Computed values

β-Si3N4(0001) slab functionalized with F (6.0 nm⁻²) and NH (6.0 nm⁻²), with HF subsequently adsorbed at 1.3 nm⁻², lateral cell area of 1.50 nm² | r2SCAN+rVV10 (remark: a rebuilt layer, which a real surface needn't reach; from a provisional projection) | mean ICOHP in the unmodified structure for the back bonds to N that remain intact when surface Si binds 1 added F and is lifted -8.49 eV | average ICOHP(Si–N) after modification over the back bonds that remain intact for a lifted surface Si bound to 1 added F -8.74 eV
initially bare TiN(100) with 8.4 N per nm² removed and 2 O put in place of each, lateral cell area of 0.71 nm² | r2SCAN+rVV10 (remark: a rebuilt layer, which a real surface needn't reach; from a provisional projection) | mean ICOHP in the unmodified structure for the back bonds to N that remain intact when surface Ti binds 3 added O and is lifted -3.38 eV | average ICOHP(Ti–N) after modification over the back bonds that remain intact for a lifted surface Ti bound to 3 added O -5.33 eV
initially bare cubic TaN(100), after replacing 10.4 N per nm² by O, lateral cell area of 0.77 nm² | r2SCAN+rVV10 (remark: a rebuilt layer, which a real surface needn't reach; from a provisional projection; the starting surface has a lower form) | pre-modification mean ICOHP of the back bonds to N that survive, at surface Ta that becomes bonded to 2 added O -3.92 eV | average Ta-N back-bond ICOHP after surface modification (unbroken bonds, surface Ta with 2 added O) -4.35 eV
AlN(10-10), with one OH on each top Al and one H on each top N, after replacing 4.3 OH per nm² by Cl, lateral cell area of 0.93 nm² | r2SCAN+rVV10 (remark: from a provisional projection; the starting surface has a lower form) | pre-modification mean ICOHP of the back bonds to N that survive, at surface Al that becomes bonded to 1 added Cl -5.43 eV | average Al-N back-bond ICOHP after surface modification (unbroken bonds, surface Al with 1 added Cl) -5.38 eV